crystal; case; theory; remark; result
a single Ni adatom on Ir(100); -; transition-state theory on RPBE with r2SCAN+rVV10's prefactor; "the same calculation in r2SCAN+rVV10 missed its lab check on barriers; functionals disagree on its spin"; "rate per path of hopping in the easiest direction (25 °C) 0.24 s⁻¹; rate per path of hopping in the easiest direction (100 °C) 110 s⁻¹; rate per path of hopping in the easiest direction (250 °C) 110000 s⁻¹; rate per path of hopping in the easiest direction (400 °C) 5.4e+06 s⁻¹"
an extra Ni atom in hydrogenated amorphous silicon carbonitride (SiCN:H) with 21% H; charge 0, mean over cells' lowest sites; DFT (r2SCAN); "this method missed its lab check; the glass is a bond-switching model; the guest binds to a flaw of the glass in some cells"; distance from Ni to its nearest atom 1.86 Å
InP; O atom occupying a P lattice site paired with a S atom occupying a P lattice site, charge +1, spin 1/2, about Cs symmetry, nucleus: In with 1 O at 2.30 Å and 3 P at 2.57 to 2.59 Å, 3.74 Å from the atom with the most spin, mean of 2 alike; hybrid DFT (HSE06); this charge is never the stable one; "net spin on the atom (in its Voronoi cell) 0.075 electrons; net s spin on the atom (in its PAW sphere) 0.023 electrons; net p spin on the atom (in its PAW sphere) 0.042 electrons; net d spin on the atom (in its PAW sphere) -0.001 electrons"
(0001) surface of hexagonal La2O3, initially bare, after adsorbing 7.5 HCl per square nanometre; reaction HCl(g) → HCl(surface, split or whole), surface area of 1.20 nm² per cell; r2SCAN+rVV10; "not checked against measurements; a rebuilt layer, which a real surface needn't reach"; "mean reaction energy (from zero up to this coverage) -2.25 eV; mean reaction energy (from 5.8 per nm² up to this coverage) -2.21 eV"
CH3CH* → CH2CH* + H* step on Al-terminated D0₂₃-ZrAl3(110); -; harmonic transition-state theory on r2SCAN+rVV10//rev-vdW-DF2; the same calculation in rev-vdW-DF2 missed its lab check on barriers; "log10 of the forward rate constant in s⁻¹ (200 °C) 0.8; log10 of the forward rate constant in s⁻¹ (300 °C) 2.9; log10 of the forward rate constant in s⁻¹ (400 °C) 4.3; log10 of the backward rate constant in s⁻¹ (300 °C, per site at unit coverages) 5.9"
Si0.5Ge0.5(100)-(2×1), with one H on each dimer atom; etch step (*GeH)(*Si)2Si(OH) + H2O(g) + H2O(g) → (*Si)2Si(OH)2 + *GeH2 + H2O(g) (H2O breaking the Si-Ge dimer bond, with a second H2O as the proton's relay), at the Si that starts bonded to O at 1.66, Si at 2.35, Si at 2.36 and Ge at 2.47 Å, whose 2.47 Å bond breaks, 1.22 nm² cell; rev-vdW-DF2//r2SCAN+rVV10; "r2SCAN+rVV10 missed its lab check on barriers; one random arrangement of the alloy; the saddle may be that of another motion"; "activation barrier (from the adsorbed state) 0.92 eV; transition-state energy (relative to the separated reactants) 0.08 eV; reverse barrier (from the adsorbed products) 1.26 eV"
O interstitial in amorphous Ga-Zn-O (Ga:Zn = 1:5); at a site where it relaxes in charge state 0 to a peroxide ion, with O–Zn bonds of 2.02, 2.03 and 2.10 Å on one O and 1.96 and 2.16 Å on the other; HSE06 (relaxed in HSE06); "a learned potential made the glass; not checked against measurements, and a related check on crystals missed; the RPA puts such levels lower in energy; one site in one model; a lower form exists; includes a lasting rearrangement of the glass"; transition level below conduction band (0/-2) 1.07 eV
single adatom of Pt at a step of type A (square microfacet) on Cu(111); -; transition-state theory on PBEsol with r2SCAN+rVV10's prefactor; "the same calculation in r2SCAN+rVV10 missed its lab check on barriers; the adatom is metastable, as it's lower once it enters or rearranges the surface"; "rate per path of hopping along the step's foot (25 °C) 3100 s⁻¹; rate per path of hopping along the step's foot (100 °C) 190000 s⁻¹; rate per path of hopping along the step's foot (250 °C) 2.1e+07 s⁻¹; rate per path of hopping along the step's foot (400 °C) 2.9e+08 s⁻¹"